Computed values

| Crystal | Symmetry | Case | Method | Result |
|---|---|---|---|---|
| trigonal Se | P3221 | -3.6% biaxial strain in the (10-10) plane | PBE+D3(BJ) | lowest optical phonon at the zone centre (negative if imaginary) 131.5 cm⁻¹ |
| BaNbO3 | Pm-3m | at 20 GPa | DFT (r2SCAN) | lowest optical phonon at the zone centre (negative if imaginary) 166.2 cm⁻¹ |
| Ge7Pb | Pmm2 | - | GFN1-xTB (tight binding) | lowest optical phonon at the zone centre (negative if imaginary) 21.66 cm⁻¹ |
| wurtzite InN | P63mc | -1.5% biaxial strain in the (11-20) plane | DFT (PBE) | lowest optical phonon at the zone centre (negative if imaginary) 81.65 cm⁻¹ |
| Ag2NbO6Ta | P4/m | - | MACE-MPA-0 (machine-learned potential) | lowest optical phonon at the zone centre (negative if imaginary) -159.6 cm⁻¹ |
| CdZn2SeTe2 | Cm | on the lattice of CdZn2STe2 | MACE-MPA-0 (machine-learned potential) | lowest optical phonon at the zone centre (negative if imaginary) 40.40 cm⁻¹ |
| Ge2MoSi2W | P4mm | - | PET-OMat-S (machine-learned potential) | lowest optical phonon at the zone centre (negative if imaginary) 131.1 cm⁻¹ |
| AlGaIn2Se6 | P-6m2 | - | MACE-MPA-0 (machine-learned potential) | lowest optical phonon at the zone centre (negative if imaginary) -82.02 cm⁻¹ |
| trigonal Te | P3121 | - | PET-OMat-S (machine-learned potential) | lowest optical phonon at the zone centre (negative if imaginary) 79.27 cm⁻¹ |
| GeHf2O6 | P-3m1 | - | MACE-MPA-0 (machine-learned potential) | lowest optical phonon at the zone centre (negative if imaginary) -89.52 cm⁻¹ |
| alpha-GeS | - | +3.6% biaxial strain in the (100) plane | DFT (LDA) | lowest optical phonon at the zone centre (negative if imaginary) 54.26 cm⁻¹ |
| AlBa2O6Ta | Fm-3m | - | r2SCAN+rVV10 | lowest optical phonon at the zone centre (negative if imaginary) 143.1 cm⁻¹ |
| AlGa2InSb4 | Pmm2 | at 2 GPa | DFT (PBEsol) | lowest optical phonon at the zone centre (negative if imaginary) 33.96 cm⁻¹ |
| InN2Sc | Pmn21 | - | r2SCAN+D3(BJ) | lowest optical phonon at the zone centre (negative if imaginary) 99.77 cm⁻¹; mean electronic relative permittivity 6.328; long-wavelength refractive index (mean over directions) 2.516 |
| H6InKZn | P-6m2 | - | MACE-MPA-0 (machine-learned potential) | lowest optical phonon at the zone centre (negative if imaginary) -202.9 cm⁻¹ |
| CdS3SeZn3 | R3m | +1% biaxial strain in the (0001) plane | DFT (PBEsol) | lowest optical phonon at the zone centre (negative if imaginary) 62.00 cm⁻¹; mean electronic relative permittivity 6.535; long-wavelength refractive index (mean over directions) 2.556 |
| Cr2MnO6Ti | R3 | - | PET-OMat-S (machine-learned potential) | lowest optical phonon at the zone centre (negative if imaginary) 149.5 cm⁻¹ |
| GaInN2 | P3m1 | -1% uniaxial strain along [11-20] | GFN1-xTB (tight binding) | lowest optical phonon at the zone centre (negative if imaginary) 78.74 cm⁻¹ |
| In2Te5 | I4/m | - | DFT (PBE) | lowest optical phonon at the zone centre (negative if imaginary) 41.11 cm⁻¹; mean electronic relative permittivity 12.96; long-wavelength refractive index (mean over directions) 3.600 |
| Cl4Hf | P2/c | +2% uniaxial strain along [100] | PBE+D3(BJ) | lowest optical phonon at the zone centre (negative if imaginary) 34.39 cm⁻¹; mean electronic relative permittivity 3.213; long-wavelength refractive index (mean over directions) 1.793 |
| cubic O3SrZr | Pm-3m | - | DFT (PBEsol) | lowest optical phonon at the zone centre (negative if imaginary) -79.62 cm⁻¹; mean electronic relative permittivity 4.640; long-wavelength refractive index (mean over directions) 2.154; birefringence (extraordinary less ordinary index) 0.000 |
| 4H-Ge | - | - | DFT (PBE) | lowest optical phonon at the zone centre (negative if imaginary) 47.40 cm⁻¹ |
| MoS4Sn | P-6m2 | -2% biaxial strain in the (0001) plane | DFT (LDA) | lowest optical phonon at the zone centre (negative if imaginary) 38.67 cm⁻¹ |
| tetragonal FeTe | P4/nmm | - | rVV10 | lowest optical phonon at the zone centre (negative if imaginary) 83.44 cm⁻¹ |
| AgCs3O | P63/mmc | -1% biaxial strain in the (10-10) plane | DFT (PBEsol) | lowest optical phonon at the zone centre (negative if imaginary) 21.35 cm⁻¹; mean electronic relative permittivity 5.536; long-wavelength refractive index (mean over directions) 2.353 |
| CoRuSi4 | R-3m | - | SevenNet-l3i5 (machine-learned potential) | lowest optical phonon at the zone centre (negative if imaginary) 78.78 cm⁻¹ |
| AgKNa2O2 | I4mm | - | DFT (PBEsol) | lowest optical phonon at the zone centre (negative if imaginary) 85.02 cm⁻¹ |
| Ta2AsP | P-6m2 | - | SevenNet-0 (machine-learned potential) | lowest optical phonon at the zone centre (negative if imaginary) 107.2 cm⁻¹ |
| GaMgNaO3 | C2/c | - | MACE-MPA-0 (machine-learned potential) | lowest optical phonon at the zone centre (negative if imaginary) -102.0 cm⁻¹ |
| Ge3Si3Sn2 | Pm | - | SevenNet-0 (machine-learned potential) | lowest optical phonon at the zone centre (negative if imaginary) 48.34 cm⁻¹ |
| AuInCl4 | C2/m | - | PET-OMAD-S+D3(BJ) (machine-learned potential) | lowest optical phonon at the zone centre (negative if imaginary) -113.3 cm⁻¹ |
| CdCl2 | - | 2D slab, +1.6% biaxial strain in its plane | SevenNet-0 (machine-learned potential) | lowest optical phonon at the zone centre (negative if imaginary) 107.1 cm⁻¹ |